Boltzmann transport in two models of scattering (r2SCAN's bands fitted to HSE06's, with spin-orbit coupling) gives tetragonal Bi2 La1 Ni2 Sc1 [P-4m2] (temperature: 300, bands: hse06, doping: 20) a two-signed Seebeck coefficient at 300 K of 0.0 μV/K.
r2SCAN+rVV10 gives Hg3In6P7Se2 [Imm2] a formation energy of -0.2 eV/atom.